surface reaction AlH(N(CH3)2)(ads) → Al(N(CH3)2)(ads) + H(ads) on RuAl(110) with Al/Ru termination
functional: rev-vdW-DF2
remark: this method missed its lab check; the top lies below the separated reactants or products
activation energy from the adsorbed reactant: 0.06 eV

reaction CH3CH(CH3)OH* → CH3C(CH3)OH* + H* on Ir(111) precovered with 1.9 hfac per nm², 1.61 nm² cell, hfac: hexafluoroacetylacetonate
functional: r2SCAN+rVV10//rev-vdW-DF2
remark: the same calculation in rev-vdW-DF2 missed its lab check on clean surfaces' barriers; the barrier may be too low, as DFT didn't follow the whole path
activation energy from the adsorbed reactant: 0.77 eV

reaction Al(C2H5)3* → Al(C2H5)2* + C2H5* on Al-terminated γ-TiAl(110) precovered with 8.8 Cl per nm², surface cell area 1.37 nm²
functional: r2SCAN+rVV10//rev-vdW-DF2
remark: the same calculation in rev-vdW-DF2 missed its lab check on clean surfaces' barriers; the surface itself rearranges; the layer rearranges into a lower form than its reference; an adsorbed state may be short-lived; counts from the reactant's rearranged layer; the top may be too high, as its layer is in a higher form than the reactant's; the search may have missed a lower arrangement of the layer; may include a further rebuilding of the surface; the layer is metastable; the slab's lower magnetic state isn't used
activation energy from the adsorbed reactant: 0.43 eV

reaction Ru(hfac)2(CO)2* → Ru(CF3C(O)CC(CF3)O)(hfac)(CO)2* + H* on Ru(0001) precovered with 15.7 Zn per nm², 1.59 nm² cell, hfac: hexafluoroacetylacetonate
functional: optB88-vdW//rev-vdW-DF2
remark: the same calculation in rev-vdW-DF2 missed its lab check on clean surfaces' barriers; the barrier may be too high, as the path starts above the reactants' lowest state
activation energy from the adsorbed reactant: 2.41 eV
transition-state level on the energy profile, with the gas-phase reactant as zero: 1.75 eV